Task: estimate the SevenNet-l3i5 (machine-learned potential) result for Y5SbBi4 in Immm.
Answer: formation energy -0.9 eV per atom

Task: estimate the GAM result for Cu replacing Ni (site 2 of 2) in Ti-Co-Ni compound TiCoNi<sub>6</sub> in P4/mmm, tetragonal (1 in 24) (remark: doubtful: it includes the strain energy of another functional's geometry).
Answer: substitution energy 0.4 eV

Q: What does GGA-PBEsol give for 211 MAX phase vanadium aluminium carbide?
A: The density of states within about 0.4 eV of the Fermi level is 0.540 states/eV per atom.

Q: What does r²SCAN give for Ni<sub>6</sub>Sb (nickel antimonide) in P4/mmm, tetragonal?
A: The density of states within about 0.4 eV of the Fermi level is 0.985 states/eV per atom, the spin polarisation near the Fermi level is -58.47 % and the largest spin moment on one atom is 0.896 μB.